Calculated properties

a-InGaZnO₄ (low density, 5.53 g/cc), In atom (bonded to 4 O at 2.01 to 2.12 Å), undefected host, quenched structure no. 5 / LAK on r2SCAN geometries (remark: such values missed their lab check, which had only other elements; a learned potential made the glass) / ¹¹⁵In quadrupolar coupling constant C_Q: -273 MHz